DFT results

Mg2SiO4 (dimagnesium silicate) in P-3m1, substitutional Mo on the Si site (MoSi), 1 in 6 | r²SCAN | a 5.944 Å | c-axis length 4.861 Å | avg. dopant–NN distance (4 neighbors) 1.920 Å | relative change in volume per atom 1.923 %